Calculated properties

Compound; Method; Reacting Ti-Cl bond length in reactant 1 [Å]; BO_Mayer(Ti–Cl) of the reacting bond in reactant 1; Atomic charge of Ti in the first reactant from Hirshfeld population analysis [e]; Length of the reacting Si–H bond in the second reactant [Å]; MBO(Si–H) for the reacting bond in the second reactant; Hirshfeld (stockholder) charge of silicon in the second reactant [e]
gas-phase ligand exchange between TiH2Cl2 and SiH4 to form TiH3Cl and SiH3Cl; ωB97X-D3(BJ); 2.16; 1.14; 0.48; 1.48; 0.96; 0.29